Simulation summary

Crystal & Space group & System & Theory & Remark & Result \\
\hline
Sc$_{4}$TiN$_{4}$ & I4/m, no. 87 & - & MS2 & doubtful: it includes the strain energy of another functional's geometry & formation energy -1.8 eV per atom \\
Lu2TaNbSe8 & C2 & - & r2SCAN & - & lattice constant a 8.088 Å; lattice constant b 14.03 Å; lattice constant c 6.394 Å; density 7.176 g/cm³; mean distance to the nearest neighbour 2.562 Å; β of the conventional cell 126.8 ° \\
Mg$_{2}$PbSnSe$_{4}$ & Pmm2, no. 25 & - & LDA & - & formation energy -0.8 eV per atom \\
NaLiSO$_{4}$ & I$\bar{4}$, no. 82 & in the NaLiSeO$_{4}$ lattice & r2SCAN & without LO-TO splitting & highest zone-center phonon frequency 1095 cm⁻¹ \\
Hf2MoPd & Fm-3m & - & PBEsol & - & elastic constant C44 73.70 GPa; Poisson's ratio (Hill average) 0.311; longitudinal speed of sound in a polycrystal 4.588 km/s; transverse speed of sound in a polycrystal 2.404 km/s; elastic Debye temperature 308.9 K \\
Cu$_{7}$Co & Fm$\bar{3}$m, no. 225 & - & r2SCAN & not the ground state; without LO-TO splitting & highest zone-center phonon frequency 269 cm⁻¹ \\
Nb$_{3}$Cu$_{2}$AuZn$_{6}$ & Cmmm, no. 65 & - & PBEsol & - & formation energy -0.1 eV per atom \\
TiMoSi$_{2}$C$_{4}$ & P3m1, no. 156 & external pressure of 8 GPa & PET-OMat-S (machine-learned potential) & without LO-TO splitting & highest zone-center phonon frequency 805 cm⁻¹ \\